DFT results

[PBE+D3(BJ)] ordered W₀.₅Mo₀.₅Te₂ (#31), 2D sheet, 1 layer: work function Φ = 4.4 eV